Computed values

| crystal | symmetry | system | theory | remark | result |
|---|---|---|---|---|---|
| gaseous (cyclopentadienyl)indium (InCp) | - | In atom (bonded to 5 C), isolated gas-phase molecule | HSE06 ΔSCF on r2SCAN+rVV10 geometries | its lab check passed, but lacked some of these elements | ΔCEBE(In 3d5/2) relative to In bonded to 3 C in gas-phase InMe3 0.15 eV |
| low-density a-InGaZnO4 (ρ = 5.53 g/cm³) | - | O atom (bonded to 2 Ga and 1 Zn at 1.81 to 2.02 Å), undefected host, quenched structure no. 5 | r2SCAN with semicore states | such values missed their lab check; a learned potential made the glass | oxygen-17 quadrupolar coupling C_Q 4.51 MHz |
| Si (Fd-3m) with Sb on 0.463% of the Si sites (2.3×10²⁰ cm⁻³) | - | periodic array of neutral dopants, at the undoped r2SCAN lattice, no spin-orbit coupling | r2SCAN | not checked against measurements | band velocity renormalization v/v_undoped at the Fermi surface (corrected for Brillouin-zone folding) 0.98; fraction of spectral weight remaining in the unfolded band at the Fermi surface (FS) 98 %; fraction of the band's weight on antimony at the Fermi surface 3.1 %; projected weight of the undoped band on the atom to be replaced, at the Fermi surface 0.5 % |
| SiH2Cl2 adsorbed on H-terminated Ge(100)-(2×1) with one H per dimer atom | - | molecular adsorption, coverage 0.78 nm⁻² | r2SCAN+rVV10 | - | distortion energy of the surface on adsorption 0.02 eV; deformation energy of the adsorbate 0.01 eV; ΔE_int of the deformed adsorbate and slab -0.34 eV; nonlocal dispersion contribution to the adsorption energy -0.27 eV; change in zero-point vibrational energy on adsorption 0.01 eV; largest harmonic wavenumber of the adsorbed species 2277 cm⁻¹ |
| Cu_3 on low-temperature (α) cristobalite SiO2(101), 4.9 Cl·nm⁻² | - | unreacted adsorbed state | r2SCAN+rVV10 | this method missed its lab check; the flat form may be barely stable, or a saddle | energy of the heaped or upright form less the flat-lying form -0.64 eV |
| OSG network (SiCOH) of composition Si32C16O48H32 whose bridging units are 25% CH2 | - | reaction Si-O + H2 → Si-H + H-O of one molecule with one Si-O bond, arithmetic mean across 3 typical bonds | rev-vdW-DF2 on r2SCAN+rVV10 geometries | barely checked against measurements; the glass is a bond-switching model; probably about 0.2 eV too low, to judge by coupled cluster on molecules | ΔE‡ (relative to the separated gas molecule and glass) 2.70 eV; ΔE‡ relative to the molecule's lowest minimum beside the bond 2.78 eV |
| amorphous Si3N4, surface groups: 4.3 NH2/nm² + 4.3 NH/nm² | - | reaction N-H* + Hf(NMe2)4 → N-Hf(NMe2)3* + HNMe2 (Hf(NMe2)4 = tetrakis(dimethylamido)hafnium) at a full inhibitor layer of butanoic acid (bound by nPrCOOH + NH2* → C4H7O2* + NH3; 4.3 per nm²), less one molecule per cell,, surface cell area 1.16 nm², p = 10 Pa | transition-state theory on r2SCAN+rVV10 | not checked against measurements; an unconfirmed saddle; its edge-sharing tetrahedra may be unusually reactive; one patch of a glass that a learned potential made; the separated products may be too high; the slab has a lower form; with estimated vibrations | base-10 logarithm of the per-site net rate in s⁻¹ at 150 °C, assuming no competing reactions -20.5; base-10 logarithm of the per-site net rate in s⁻¹ at 250 °C, assuming no competing reactions -17.8; base-10 logarithm of the per-site net rate in s⁻¹ at 350 °C, assuming no competing reactions -16.0 |
| CHC(ads) → C2(ads) + H(ads) on Si-terminated Mo3Si(110) | - | - | rev-vdW-DF2 | not checked against measurements | surface reaction energy ΔE, each adsorbate in its own cell 0.51 eV |
| amorphous In-Ga oxide (In:Ga = 2:1) | - | In atom (bonded to 5 O; 2.97 Å from the defect) at an O vacancy holding one H (charge +1; as H on metal; the missing O was bonded to 1 In and 2 Ga; nearest metals Ga at 2.1 Å, Ga at 2.5 Å, In at 3.1 Å, Ga at 3.2 Å and Ga at 3.6 Å) | LAK on r2SCAN geometries | such values missed their lab check, which had only other elements; a learned potential made the glass | ¹¹⁵In quadrupolar coupling constant C_Q 260 MHz |
| gaseous Co(NMe2)2 | - | name: bis(dimethylamido)cobalt | ωB97X-D3(BJ) | - | zero-point vibrational energy (ZPVE) 4.444 eV |
| Al(C2H5)Br2(ads) → Al(C2H5)Br(ads) + Br(ads) on Al-terminated Al3Ta(110) | - | - | harmonic transition-state theory on rev-vdW-DF2 | this method missed its lab check on barriers; no saddle was found on the path | log₁₀ of the forward rate constant k_f (s⁻¹) at 200 °C 9.6; log₁₀ of the forward rate constant k_f (s⁻¹) at 300 °C 10.4; log₁₀ of the forward rate constant k_f (s⁻¹) at 400 °C 10.9; log10 of the reactive uptake coefficient per gas-surface collision at T = 300 °C 0.0 |
| freestanding (201)-oriented antipolar Pbca HfO2 thin film with a thickness of 3 cation layers | - | Miller indices referred to a 10.0 × 5.2 × 5.0 Å cell, clean surface | PBEsol on r2SCAN+rVV10 geometries | not checked against measurements; the film left that phase as it relaxed, and what it became depends on the search | slab energy in excess of the bulk crystal divided by the total area of both surfaces 1.434 J/m2; energy with respect to the bulk monoclinic (P21/c) phase 1145.6 meV per cation; size of the vacuum-level shift from one face to the other 0.00 eV |
| pristine Ru(0001) | - | inhibitor layer of 1-hexene (bound by BuCHCH2 → C6H11* + ½ H2), supercell area of 1.57 nm² | rev-vdW-DF2//r2SCAN+rVV10 | r2SCAN+rVV10 missed its lab check on layers' densities and losses; the full layer's count is a toss-up | differential reaction energy per molecule between coverages of 3.8 and 4.4 nm⁻² -1.07 eV; differential reaction energy per molecule between coverages of 4.4 and 5.1 nm⁻² -0.08 eV |
| the gas-phase dissociation CHFCl → CFCl + H | - | - | r2SCAN-D4//ωB97X-D3(BJ) | not checked against measurements | energy required to break the bond at T = 0 K 3.40 eV |
| sp²-bonded amorphous phase of BN | - | one NH3 molecule, bottleneck of one cell, ring = 9 B + 9 N, d(bottleneck center–nearest atom) = 2.48 Å in the unperturbed host, guest–host d_min = 1.96 Å for H···N | PBE0-D3(BJ) on r2SCAN+rVV10 geometries | not checked against measurements; the glass is a bond-switching model; for the intact gas, which may also react with the glass; the barrier is only a lower bound for its path; one of the path's saddles is unconfirmed, so the barrier may be too low; a lower path may be missing; counted from a lower form of the glass | overall diffusion barrier along the optimal minimum-energy path (MEP) through the glass, referenced to the lowest-energy site 3.88 eV |
| molybdenite (moly disulfide) | P63/mmc | hydrogen interstitial defect (H_i), 2H polytype, at the measured lattice, charge +1, C3v symmetry, local vibrational mode: the highest of 2, mainly a stretch of S-H | r2SCAN | - | Δω_harm (H→D at the defect) -692.0 cm⁻¹; ν(H)/ν(D) (harmonic, H → D at the defect) 1.392; harmonic isotope shift for ³²S → ³⁴S at an S atom 1.36 Å from the defect's H -2.2 cm⁻¹ |
| SiMe3(NMe2) adsorbed on Si0.5Ge0.5(100)-(2×1), with one Cl on each dimer atom | - | coverage 0.82 per nm², intact | HSE06-D3//r2SCAN+rVV10 | not checked against measurements; one random arrangement of the alloy | adsorption energy, negative when adsorption is favourable -0.51 eV |
| isolated system of one neutral magnesium atom and one neutral niobium atom | - | lowest-lying state found, central collision (b = 0), energy in the centre-of-mass frame | scalar-relativistic ωB97M-V | not checked against measurements | internuclear separation at closest approach for E = 1 eV 2.157 Å; internuclear separation at closest approach for E = 3 eV 1.922 Å; internuclear separation at closest approach for E = 10 eV 1.598 Å; internuclear separation at closest approach for E = 30 eV 1.300 Å; internuclear separation at closest approach for E = 100 eV 0.993 Å; internuclear separation at closest approach for E = 300 eV 0.719 Å |
| the reactant complex of the gas-phase ligand exchange Cu(acac)2 + Zn(C2H5)2 → Cu(C2H5)(acac) + Zn(C2H5)(acac) | - | doublet; acac: acetylacetonate | PBE0-D3(BJ)//ωB97X-D3(BJ) | not checked against measurements | enthalpy minus the summed enthalpies of the isolated reactants, all at 298 K -61.7 kJ/mol |
| m-ZrO2(-111) hydroxylated with 4.5 bridging OH nm⁻² | - | reaction MoCl5 → MoCl4* + Cl*, surface cell area 1.33 nm², p = 10 Pa | transition-state theory on HSE06-D3(BJ)//r2SCAN+rVV10 | r2SCAN+rVV10 missed its lab check on sticking probabilities; an unconfirmed saddle; includes a rearrangement of the surface; other bonds change too; the product can fall back, so it assumes a further step that takes 1 s; the saddle may be that of another motion; with estimated vibrations | base-10 logarithm of the per-site net rate in s⁻¹ at 150 °C, assuming no competing reactions 3.4; base-10 logarithm of the per-site net rate in s⁻¹ at 250 °C, assuming no competing reactions 2.8; base-10 logarithm of the per-site net rate in s⁻¹ at 350 °C, assuming no competing reactions 2.3; base-10 logarithm of the per-site net rate in s⁻¹ at 450 °C, assuming no competing reactions 2.0 |
| oxygen vacancy near the a-Al2O3/a-SiO2 interface | - | 2.6 Å from interface 1 in a-Al2O3, coordinated by 3 Al | HSE06 | one site in one model; this method missed its lab check; includes rebonding | E − E_V of amorphous Al2O3 for the vertical +1 → 0 transition 5.51 eV; reorganization energy in the final charge state, q = +1 → 0 1.63 eV; E − E_V of amorphous Al2O3 for the vertical 0 → +1 transition 1.30 eV; reorganization energy in the final charge state, q = 0 → +1 2.58 eV; ΔQ (+1/0) 8.3 amu^½ Å |
| α-gallium sesquioxide | - | fluorine interstitial defect (F_i) | r2SCAN | - | nearest-neighbour F–Ga distance, charge state +3 1.89 Å; nearest-neighbour F–Ga distance, charge state +1 1.91 Å; nearest-neighbour F–Ga distance, charge state -1 1.89 Å |
| isolated system of one neutral cadmium atom and one neutral bismuth atom | - | lowest-lying state found, central collision (b = 0), energy in the centre-of-mass frame | scalar-relativistic MP2 | not checked against measurements | internuclear separation at closest approach for E = 300 eV 1.035 Å |
| Mo | Im-3m | - | r2SCAN + spin-orbit coupling + Boltzmann transport | - | electron-phonon resistivity ρ_e-ph at T = 295 K 5.36 uOhm cm; electron-phonon resistivity ρ_e-ph at T = 373 K 7.00 uOhm cm; electron-phonon resistivity ρ_e-ph at T = 673 K 13.2 uOhm cm |